First-principles data

We ran DFT-r2SCAN on A15 Mo3Al (1 0 0) (space group Pm-3n, No. 223) (top layer half a layer of Mo, then Mo2Al) and found that its surface energy σ is 3.0 J m⁻².

When Ca4BiPO (1 0 0) (space group I4mm, No. 107) (top layer Ca4BiPO, then Ca4BiPO) is calculated with DFT-r2SCAN, the surface energy σ is 0.9 J m⁻².

We ran DFT-r2SCAN on ZrRhGe (1 0 0) (space group Pnma, No. 62) (top layer Zr, then Rh) and found that its surface energy σ is 2.2 J m⁻².

We ran DFT-r2SCAN on Sr6ScGa(BO3)6 (31-42) (space group R-3, No. 148) (top layer SrO (out of Sr2B3O4), then half a layer of O, half a layer of O, SrB3O3 (out of Sr2B3O4) and SrO) and found that its surface energy σ is 1.2 J m⁻².

We ran DFT-r2SCAN on Rb3AsO4 (1 0 0) (space group Pnma, No. 62) (top layer O, then 2 Rb) and found that its surface energy σ is 0.4 J m⁻².

When scheelite-type KTcO4 (1 0 1) (top layer K, then O) is calculated with DFT-r2SCAN, the surface energy σ is 0.2 J m⁻².

We ran r²SCAN+rVV10 on In2TeSe4 (1 0 1) (space group I4/m, No. 87) (top layer Se, then In) and found that its surface energy σ is 0.5 J m⁻².

We ran r²SCAN+rVV10 on BaCa2Te3 (10-10) (space group P-3m1, No. 164) (top layer half a layer of BaTe, then CaTe) and found that its surface energy σ is 0.8 J m⁻².

We ran DFT-r2SCAN on AuIn2 (1 1 1) (space group Fm-3m, No. 225) (top layer In, then Au) and found that its surface energy σ is 0.7 J m⁻².

When the (0001) surface of Hf3NbC2N2 (space group R-3m) (ending in half a plane of Hf over N) is calculated with DFT-r2SCAN, the surface energy σ is 3.0 J m⁻².

We ran DFT-r2SCAN on Zr5CuSn3 (10-10) (space group P63/mcm, No. 193) (top layer Sn, then Zr) and found that its surface energy σ is 1.4 J m⁻².

When the (10-11) surface of BaAl2O4 (space group P6322) (ending in half a plane of O over O and Al) is calculated with DFT-r2SCAN, the surface energy σ is 1.6 J m⁻².

When the (10-1) surface of FeB4O7 (space group P21/m) (ending in O over B) is calculated with r²SCAN+U, the surface energy σ is 0.9 J m⁻².

When Ba2TiIrO6 (1 1 0) (space group Fm-3m, No. 225) (top layer half a layer of O, then Ba2TiIrO2) is calculated with DFT-r2SCAN, the surface energy σ is 1.4 J m⁻².

We ran DFT-r2SCAN on Y2(SO4)3 (01-12) (space group R-3c, No. 167) (top layer O, then SO2) and found that its surface energy σ is 0.5 J m⁻².

We ran r²SCAN+U on La2MoO5 (2 1 1) (space group I4/m, No. 87) (top layer 4 O, then MoO) and found that its surface energy σ is 0.7 J m⁻².

When YCoGe (1 0 0) (space group Pnma, No. 62) (top layer Ge, then Co) is calculated with DFT-r2SCAN, the surface energy σ is 1.7 J m⁻².

We ran r²SCAN+rVV10 on Sm(IO3)3·2H2O (1 0 0) (space group P-1, No. 2) (top layer half a layer of O, then half a layer of O and O) and found that its surface energy σ is 0.5 J m⁻².

When the (100) surface of B2 IrAl (space group Pm-3m) (ending in half a plane of Al over Ir) is calculated with DFT-r2SCAN, the surface energy σ is 2.5 J m⁻².

We ran DFT-r2SCAN on Y3AgO6 (0 0 1) (space group P-1, No. 2) (top layer half a layer of Ag, then O) and found that its surface energy σ is 1.3 J m⁻².

When Ba2FeSbS5 (0 1 0) (space group Pnma, No. 62) (top layer Ba, then S) is calculated with r²SCAN+rVV10, the surface energy σ is 0.5 J m⁻².

We ran DFT-r2SCAN on RbScO2 (0001) (space group R-3m, No. 166) (top layer half a layer of Rb, then O) (remark: The ionisation energy lies outside the usual range, so it may be wrong) and found that its surface energy σ is 0.6 J m⁻².

We ran DFT-r2SCAN on RbO3 (1 0 -1) (space group P21/c, No. 14) (top layer O, then Rb) and found that its surface energy σ is 0.2 J m⁻².

We ran r²SCAN+rVV10 on the (001) surface of BaCaSiS4 (space group P21/m) (ending in Ba over S) and found that its surface energy σ is 0.6 J m⁻².

When BiTa3O9 (1 0 -2) (space group P21/m, No. 11) (top layer 2 O, then 2 O and O) is calculated with DFT-r2SCAN, the surface energy σ is 0.8 J m⁻².

When BaCaFeF7 (0 0 1) (space group P2/c, No. 13) (top layer 3 F, then Ba) is calculated with r²SCAN+U, the surface energy σ is 0.3 J m⁻².

When Ba2GeSe4 (0 1 0) (space group P21/m, No. 11) (top layer Se, then Ba2GeSe2) is calculated with r²SCAN+rVV10, the surface energy σ is 0.4 J m⁻².

We ran DFT-r2SCAN on ScFeB4 (2 1 1) (space group Pbam, No. 55) (top layer ScFeB4, then ScFeB4) and found that its surface energy σ is 2.6 J m⁻².

When Ru3Sn7 (1 1 0) (space group Im-3m, No. 229) (top layer half a layer of Sn, then Ru) is calculated with DFT-r2SCAN, the surface energy σ is 1.1 J m⁻².

We ran DFT-r2SCAN on La2ZnIrO6 (1 1 -3) (space group P21/c, No. 14) (top layer O, then 3 O) and found that its surface energy σ is 1.3 J m⁻².

When Gd3ZnO (1 1 0) (space group Pm-3m, No. 221) (top layer half a layer of Gd, then GdZnO) is calculated with DFT-r2SCAN, the surface energy σ is 1.1 J m⁻².

We ran DFT-r2SCAN on SrRhGeN (1 0 1) (space group P4/nmm, No. 129) (top layer Sr, then Rh) and found that its surface energy σ is 1.3 J m⁻².